PBEsol+U run on tetragonal GdCr2Ge2 (I4/mmm) finished: cell volume per atom = 17.1 Å³ per atom
RPA@r²SCAN run on hexagonal KTaO2 (P63/mmc) (remark: doubtful: it includes the strain energy of another functional's geometry) finished: heat of formation = -2.27 eV/atom
DFT (LDA) run on TaMoCo5Pt (P4/mmm) finished: net magnetization = 0.08 μB per atom
DFT-PBEsol run on orthorhombic Mg3HfTi2Ag6 (Cmmm), under uniaxial strain of +2% in the [100] direction finished: cell volume per atom = 17.6 Å³ per atom
HSE06+D3 run on C51H33Cl3O4S4 (P1), at 2 GPa finished: maximum first-shell bond length around carbon = 1.531 Å, volume change = -9.994 %
PET-OMat-S (machine-learned potential) run on TaNiGa (P-62m) finished: cell volume per atom = 14.4 Å³ per atom
DFT-r2SCAN run on tetragonal Tl4CdHgSi2Se8 (P-42m), lattice fixed to that of Tl4CdHgSi2Te8 finished: ⟨dNN⟩ = 2.689 Å, ⟨d⟩ from the Se site to its 2 NNs = 2.554 Å
DFT-HSE06 run on ScRh4In3 (R-3m) (remark: doubtful: the average over energy may be far from the value at the Fermi level itself, and can even change the other way) finished: density of states within about 0.2 eV of the Fermi energy = 0.288 states/eV per atom
PET-OMat-S (machine-learned potential) run on rhombohedral La2FeCdO6 (R-3) finished: lowest Γ-point phonon frequency excluding acoustic modes (imaginary reported as negative) = 93.73 cm⁻¹
EV93 run on TlNaZn3O4 (Cm) finished: electron effective mass = 0.79 mₑ
DFT-r2SCAN run on tetragonal Au6GeSO8 (I41/amd), lattice fixed to that of Ag6GeSO8 finished: ⟨dNN⟩ = 1.884 Å, mean first-shell distance at the Au site = 2.399 Å
MGGAC run on hexagonal AlB5N5As (P-6m2) (remark: doubtful: the gap is so narrow that the bands may be crossed or inverted) finished: calculated min. direct gap = 0.828 eV